crystal	space group	system	theory	remark	result
SiH2N(C(CH3)(NCH(CH3)2))(CH(CH3)2)* → iPr-amd* + SiH2* on Co(0001)	-	iPr-amd: N,N'-diisopropylacetamidinate	RPBE//rev-vdW-DF2	not checked against measurements	reaction energy (each species adsorbed separately) 0.02 eV
clean TiO2-terminated (001) surface of tetragonal SrTiO3	-	etch step NF3(g) → F (on 1 Ti) + NF2 (on 1 Ti), where the NF2 is held only through its F, with no bond from its N to the surface (NF3 breaking its N-F bond), simulation cell with a 1.21 nm² cross-section parallel to the surface	r2SCAN+rVV10	-	F-N distance at the transition state (a bond that the reaction breaks) 1.75 Å; lower bound on the transition state's imaginary frequency 530 cm-1
Al occupying Si sites at the (211) twin boundary of C11b MoSi2	-	one impurity atom per 0.85 nm²	RPBE	not checked against measurements	Rice-Wang change in the work of separation per solute atom (negative if embrittling) (solute at its most stable site on either fracture surface) 0.58 eV
Ni(111) surface carrying 6.4 adsorbed sulfur atoms per nm², with no termination before adsorption	-	reaction S(g) → S(surface), simulation cell with a 0.62 nm² cross-section parallel to the surface	RPBE//r2SCAN+rVV10	r2SCAN+rVV10 missed its lab check; its electronic state is in doubt	mean reaction energy (from zero up to this coverage) -4.38 eV
bare Ir(111)	-	reaction TiCl3* → TiCl2* + Cl* (further dissociation; following TiCl4 → TiCl3* + Cl*; the grafted Ti is bonded to three Ir of the surface), 1.02 nm² cell	r2SCAN+rVV10	not checked against measurements	activation barrier 0.46 eV; reverse barrier 0.20 eV
bare Ru(0001)	-	surface Ru atom (bonded to H and 9 Ru; level with the adsorbate-free surface's top heavy atom; one of 3 alike) beside the adsorbed product of the step Pt(MeCp)Me3 → C9H15Pt* + H* (Pt(MeCp)Me3 dissociates at a C-H bond of the ring's methyl), coverage 0.99 per nm²	PBEsol ΔSCF on r2SCAN+rVV10 geometries	its lab check passed, but had no case like this; the product may have lower forms	core-level Ru 3d5/2 binding energy (from the Fermi level, calibrated to one measured line) 279.67 eV; core-level Ru 3d5/2 binding-energy shift (relative to the substrate's own line) -0.32 eV
methyl-terminated amorphous SiO2 with residual OH (2.8 Si-CH3 and 1.4 OH per nm²), a model of SiOCH	-	reaction O-[C4H12NSi]* + Ta(NMe2)5 → O-Ta(NMe2)4* + [C4H12NSi]NMe2 (Ta(NMe2)5 = pentakis(dimethylamido)tantalum) at a full inhibitor layer of bis(dimethylamino)dimethylsilane (bound by SiMe2(NMe2)2 + H* → SiC4H12N* + C2H7N; 0.7 per nm²), supercell area 1.45 nm², p_gas = 10 Pa	transition-state theory on r2SCAN+rVV10	not checked against measurements; a higher saddle may lie on the way; from a constrained structure, not a true saddle; one patch of a glass that a learned potential made; the slab may have a lower form; with estimated vibrations	log10 of the net rate per site in s⁻¹, ignoring competing reactions (150 °C) -30.4; log10 of the net rate per site in s⁻¹, ignoring competing reactions (250 °C) -25.0; log10 of the net rate per site in s⁻¹, ignoring competing reactions (350 °C) -21.2
copper	Fm-3m	foreign W atom on the (111) crystal face, unreconstructed (557) slab with close-packed, square-faceted steps and 12.4 Å terraces, W embedded in the outermost layer on central terrace Cu sites at 7.6 Å intervals parallel to the step	RPBE on rescaled PBEsol geometries	-	magnetic moment of W 0.3 μB
reaction of [TiO(H2O)5]²⁺ with C6H6O2 in water to give [Ti(C6H5O2)(OH)(H2O)4]²⁺ and H2O	-	ligand, in any protonation state: catecholate	ωB97M-V/SMD//B3LYP-D4 with no outer waters	not checked against measurements, and ωB97M-V/SMD's mean absolute error on binding constants is 8.1 log units	log10 of the equilibrium constant at 25 °C -3.2; standard Gibbs energy of reaction at 25 °C 18.3 kJ/mol
amorphous Al2O3 with 7.2 OH per 100 Å² of surface	-	Si2H6 adsorbed, cell footprint 1.11 nm²	ωB97M-V//r2SCAN+rVV10	not checked against measurements; includes a surface proton's move; one patch of a glass that a learned potential made; the slab has a lower form	molecular adsorption energy (negative if bound) -0.74 eV
O loss from ReO2F⁺ to give ReOF⁺ in the gas phase	-	-	ωB97M-V//ωB97X-D3(BJ)	not checked against measurements	dissociation energy at 0 K 5.70 eV
β-Si3N4(0001) with 6.0 NH2 and 6.0 NH per nm²	-	F atom (in F5H5HfN3W; bonded to W; accepting an H bond from N; one of 3 alike) of the adsorbed product of the step Hf-N-H* + WF6 → Hf-N-WF5* + HF (earlier: HfCl4 binds at N-H and loses Cl as HCl, then NH3 replaces the grafted group's Cl with NH2, releasing HCl (three times)), coverage 0.67 per nm²	r2SCAN+rVV10	the product may have lower forms	bond length F-W 1.89 Å; hydrogen-bond length from H to its acceptor (accepted from N) 1.95 Å; height above the adsorbate-free surface's top heavy atom 3.7 Å